Calculated properties

Cl$_{3}$CsLi$_{2}$ in I4/mmm | r²SCAN+rVV10 | hole self-trapping energy: 1.01 eV | energy of the self-trapped hole level above the valence band maximum: 2.88 eV
Ga$_{2}$Ni$_{5}$O$_{20}$Sr$_{7}$ in C2 | r²SCAN | net magnetic moment μ: 0.00 Bohr magnetons per atom
Br$_{2}$Cs$_{2}$I$_{2}$Yb in I4/mmm, (114) surface plane | r²SCAN+rVV10 | E$_{surf}$: 0.30 J/m2
Pd$_{2}$Si$_{2}$Sr in I4/mmm | r²SCAN+rVV10 | formation energy: -0.77 eV atom⁻¹
Pb$_{3}$Rh$_{2}$ in P$\bar{3}$m1, (10$\bar{1}$0) surface plane | r²SCAN+rVV10 | E$_{surf}$: 0.72 J/m2
Sc2Sb in P4/nmm | r²SCAN+rVV10 (remark: the magnetic order is undecided) | net magnetic moment μ: 0.13 Bohr magnetons per atom
SnO, doped with 10^20.1 cm⁻³ In, grown at 400 °C with anion share 1 and 10^−2.5 bar of hydrogen, annealed at 275 °C | VASP (PBEsol with hybrid band edges) (remark: hydrogen from H2 or its compound with the anion, whichever gives it the lower chemical potential) | log10 of the hole concentration in cm⁻³: 19.90 | common logarithm of the compensating charge per cubic centimetre: 15.54 | decimal logarithm of the solubility in atoms per cubic centimetre: 18.76 | supersaturation Δμ: 0.337 eV
ScNbN2 in P63/mmc, (0001) surface | GGA-PBE | E$_{surf}$: 2.94 J/m2
Mg$_{3}$Pd$_{5}$ in Pbam | r²SCAN | ρ: 8.17 g/cm³ | energy above the convex hull of competing phases: 0 meV atom⁻¹ | cohesive energy (E$_{coh}$): 3.83 eV atom⁻¹ | density of states at the Fermi energy: 0.27 per eV per atom
Tl2CuRhCl6 in R3 | r²SCAN+rVV10 | formation energy: -1.00 eV atom⁻¹
ordered Ta$_{0.5}$Nb$_{0.5}$VO$_{5}$ in P2$_{1}$/c | r²SCAN+rVV10 | formation energy: -2.78 eV atom⁻¹
Mo5B2Sb in I4/mcm | r²SCAN+rVV10 | net magnetic moment μ: 0.00 Bohr magnetons per atom
CsLuO2 in P21/m | r²SCAN+rVV10 | formation energy: -2.92 eV atom⁻¹
CaNd8S9F8 in P4/nmm | r²SCAN (remark: 4f moments left out) | net magnetic moment μ: 0.00 Bohr magnetons per atom
V2ReTc in Fm-3m | r²SCAN+rVV10 | net magnetic moment μ: 0.00 Bohr magnetons per atom
ReSc in P4/nmm | GGA-PBE | ρ: 9.83 g/cm³ | energy above the convex hull of competing phases: 127 meV atom⁻¹ | cohesive energy (E$_{coh}$): 6.11 eV atom⁻¹ | density of states at the Fermi energy: 0.65 per eV per atom